Within optB88-vdW//rev-vdW-DF2, NH2 adsorbed on (CH3)3CN-precovered Mo(110) with 1.7 (CH3)3CN per nm² (in-plane cell area 1.75 nm²) (remark: the same calculation in rev-vdW-DF2 missed its lab check on clean surfaces; the clean surface's cell may differ in width) is found to have an adsorption energy penalty vs. the clean surface (positive = weaker binding) of -0.01 eV. HCOOH adsorbed on Ru(0001) precovered with 1.3 (EtCp) per nm² (1.59 nm² cell) was studied in rev-vdW-DF2 (remark: this method missed its lab check on clean surfaces; the clean surface's cell may differ in width), where its adsorption energy penalty vs. the clean surface (positive = weaker binding) equals 0.09 eV. atomic H adsorbed on Ni/Si-terminated NiSi(111) precovered with 1.3 (Cp) per nm² (in-plane cell area 1.54 nm²) was studied in r2SCAN+rVV10//rev-vdW-DF2 (remark: the same calculation in rev-vdW-DF2 missed its lab check on clean surfaces; the clean surface's cell may differ in width), where its adsorption energy penalty vs. the clean surface (positive = weaker binding) equals -0.01 eV. Within RPBE//rev-vdW-DF2, C6H6 adsorbed on CO-precovered Rh(111) with 7.9 CO per nm² (in-plane cell area 1.01 nm²) (remark: the same calculation in rev-vdW-DF2 missed its lab check on clean surfaces; an adsorbed state may be short-lived) is found to have an adsorption energy penalty vs. the clean surface (positive = weaker binding) of 1.60 eV.